## 4H-silicon carbide, Ta-for-C substitution, 4H structure, tantalum off-center at the quasicubic carbon site, in the +1 charge state
r2SCAN + T-matrix results
remark: not checked against measurements; the defect's scattering is probably a little low; a weak resonance can come from the cell's size
resonant phonon-scattering frequency: 3.5 THz

## cubic diamond (carbon), Cr interstitial, charge state q = 0
PBEsol (partly with r2SCAN force constants) + T-matrix results
remark: not checked against measurements; from a small supercell, whose images affect the defect strongly; rough, as a distortion around the defect is nearly unstable
resonant phonon-scattering frequency: 3.9 THz